Simulation summary

Crystal, Symmetry, System, Theory, Remark, Result
Ir3Ge, "I4/mcm, No. 140", -, r²SCAN, -, DOS within ~0.4 eV of E_F 0.576 states/eV per atom
Pd3S2, "R32, No. 155", -, PBEsol, -, DOS within ~0.2 eV of E_F 0.347 states/eV per atom
ditungsten nitride, "P6_3/mmc, No. 194", "neutral W monovacancy (V_{W}), 24 atoms per supercell", HSE06, -, DOS within ~0.4 eV of E_F 0.401 states/eV per atom
KYSiSe4, P21, -, PBEsol, doubtful, hole eff. mass (directional harmonic avg.) 0.541 m₀
Ti3In2Se6, "C2/m, No. 12", "vanadium replacing Ti (site 2 of 2), 1 of 9 replaced", PBEsol, -, a 6.132 Å; cell parameter along the b axis 10.65 Å; cell parameter along the c axis 7.911 Å; average nearest-neighbor distance at the 6-coordinate dopant site 2.547 Å; volume change per atom -0.276 %
ZrCu3, "C2/m, No. 12", "neutral interstitial B atom (B_{i}), 36 atoms per supercell", r²SCAN, -, DOS within ~0.4 eV of E_F 0.754 states/eV per atom
HgZn4S2Te3, "R3m, No. 160", -, HSE06, -, computed widest DOS gap near the Fermi level E_F 0.275 eV; computed energy gap between occupied and unoccupied states 0.275 eV
K2SrCd2O4, "C2/m, No. 12", "neutral O interstitial (O_{i}), 27-site supercell, all Δμ = 0 relative to the elemental phases", r²SCAN, -, ΔE_f 0.44 eV
Cd2HgC3N6, "C2/m, No. 12", -, SCAN+rVV10, -, V/N 13.3 Å³ per atom
NbRu3Co2Al4, "P4mm, No. 99", "neutral Ru monovacancy (V_{Ru}) (next to 8 Al, 2 Co and 4 Ru), 40-site supercell, all Δμ = 0 relative to the elemental phases", PET-OMat-S (machine-learned potential), -, ΔE_f 1.55 eV
MgMnVP2O8F2, "P-1, No. 2", "neutral O monovacancy (v_{O}) (site 4 of 4), 30-site supercell, all Δμ = 0 relative to the elemental phases", r²SCAN, -, ΔE_f 4.60 eV
Ta2Rh5Ni, "Pbam, No. 55", -, AM05, -, DOS within ~0.4 eV of E_F 0.662 states/eV per atom
CrAuF6, "R-3, No. 148", "Ni replacing Cr (Ni_{Cr}), 1 of 4 replaced", PBEsol, -, net spin magnetization integrated over the cell 6.065 μ_B; max. atomic spin moment m_s 1.504 μ_B
ordered In0.5Ga0.5P, "R-3m, No. 166", "Cd replacing In (Cd_{In}), 1 of 8 replaced", r2SCAN+D3(BJ), "doubtful: the moment doesn't fit the electron count, so bands are partly filled on this k-mesh", net spin magnetization integrated over the cell 0.519 μ_B; max. atomic spin moment m_s 0.049 μ_B
BaCd2, Imma, "(110) surface, 8.8 Å film", HSE12, -, DOS within ~0.2 eV of E_F 0.688 states/eV per atom
Zn3Al, "P4/mmm, No. 123", -, r²SCAN, -, DOS within ~0.2 eV of E_F 0.292 states/eV per atom
scandium(III) iodide, "R-3, No. 148", "2D form, 3 ML", r2SCAN+D3(BJ)-ATM+SOC, -, energy of cleavage 0.18 J/m²
Ru3PtNi2, "Pmma, No. 51", -, HSE06, doubtful: it includes the strain energy of another functional's geometry, formation enthalpy 0.26 eV/atom
Hf2VIn, "P4/mmm, No. 123", -, r²SCAN, -, a 3.390 Å; cell parameter along the c axis 6.848 Å
Mg6Bi2N, Fm-3m, -, PET-MAD-S 1.6 (machine-learned potential), -, B_0 51 GPa
ordered MoS1.5Te0.5, "Pmc2_1, No. 26", "2D form, 2 ML", LDA, -, computed bandgap energy 0.36 eV
(110)-oriented TiTa surface, "P4/mmm, No. 123", 8.2 Å thick layer, r²SCAN, -, electron work function 3.49 eV
Cu3Au-type NbIr3, -, "Pb replacing Ir (Pb_{Ir}), 1 of 24 replaced", PBEsol, -, energy of substitution 3.00 eV
Cs2KInBr4, I4/mmm, -, r²SCAN, -, C33 34.05 GPa; C44 2.83 GPa; Voigt-Reuss-Hill Poisson ratio ν_VRH 0.319; longitudinal acoustic velocity (polycrystalline average) 2.492 km s⁻¹; transverse wave speed c_T in a polycrystalline solid 1.286 km s⁻¹; θ_D from elastic constants 122.1 K
VMoPd, "P4/nmm, No. 129", -, r2SCAN+SOC, -, V/N 14.6 Å³ per atom
Cu2HfSe3, C2/m, -, PBEsol, -, transverse wave speed c_T in a polycrystalline solid 1.874 km s⁻¹; θ_D from elastic constants 229.3 K
ferropseudobrookite (ferrous dititanate), -, "(001) facet, 5.0 Å thick layer", HISS, -, electron affinity χ 2.19 eV
strontium metasilicate, "Pm-3m, No. 221", "Nb replacing Si (Nb_{Si}), 25% Nb substitution", HSE06, "doubtful: the run may have ended in a false, metastable or unconverged electronic or spin state", computed widest DOS gap near the Fermi level E_F 3.190 eV; computed energy gap between occupied and unoccupied states 0.315 eV
Ba2ThS6, P42/nmc, "(100) surface, 5.5 Å film", r2SCAN+SOC, doubtful: it includes the strain energy of another functional's geometry, surface energy γ 0.47 J/m²
(110)-oriented TaIrZn2 surface, "F-43m, No. 216", 8.7 Å thick layer, WC, -, computed bandgap energy 0.00 eV
LaFeAl11, "P-1, No. 2", "neutral interstitial H atom (H_{i}), 26-site supercell, all Δμ = 0 relative to the elemental phases", HSE06, doubtful: it includes the strain energy of another functional's geometry, ΔE_f 0.27 eV
(001)-oriented Sn2HgBi2 surface, "P-1, No. 2", 17.2 Å thick layer, PBEsol, -, DOS within ~0.2 eV of E_F 0.480 states/eV per atom